* TaTiBa₂O₆ in Fm3̄m, under 3 GPa: r2SCAN cell volume per atom 13.1 Å^3/atom
* Bi₂UO₆ in P3̄m1: TASK theoretical lowest direct band-gap energy E_dir 2.181 eV
* MoMgF₆ in P3̄1c, (0001) biaxial strain, ε = +1.6%: PBEsol magnetization M 0.25 μB/atom
* C₈H₉NSe in P1̄, (001) biaxial strain, ε = -0.75%: HSEsol theoretical lowest direct band-gap energy E_dir 2.896 eV